Simulation summary

When ZnSiN2 (zinc silicon nitride) (space group P3m1, trigonal) is calculated with PET-OMAD-S (machine-learned potential), the Hill shear modulus is 93.93 GPa, the VRH-averaged elastic modulus E is 240.4 GPa, the elastic tensor component C11 is 320.8 GPa, the elastic tensor component C12 is 124.4 GPa, the elastic tensor component C13 is 90.27 GPa and the elastic tensor component C33 is 386.7 GPa.
When PbAsO3 (space group Fm-3m, cubic) is calculated with GLLB-SC, the computed band gap E_g is 1.14 eV.